DFT results

A Ga atom (bonded to 3 N at 1.86 to 1.87 Å; 2.4 Å from the defect's centre; 6.0 Å into the GaN from the interface at the Ga face (0001) of GaN) at an N vacancy (charge +3; 6.2 Å into the GaN from the interface at the N face (000-1) of GaN) in a stack of coherently strained Al₀.₂₅Ga₀.₇₅N on GaN(0001) was studied in HSE06 ΔSCF (remark: atoms' shifts narrowly missed their lab check; one small model of the interface; the alloy is an ordered stand-in), where its Ga 2p binding energy shift with respect to the same atom without the defect equals 1.95 eV.